Simulation summary

CHC adsorbed on Ru(0001) with a precoverage of 7.9 CO nm⁻² (A = 1.02 nm²) was studied in rev-vdW-DF2, where its q_Bader(ads) equals -0.68 e, its Δφ on adsorption equals 0.14 eV and its highest-frequency harmonic mode of the adsorbate equals 3032 cm^-1.